GeSiN<sub>2</sub>O (space group Cm) | LAK | calculated smallest valence-to-conduction band gap at the same k-point 4.529 eV
Be<sub>2</sub>SnSiP<sub>4</sub> (space group I-4), +2% biaxial strain parallel to (001) | M06-SX | calculated smallest valence-to-conduction band gap at the same k-point 1.927 eV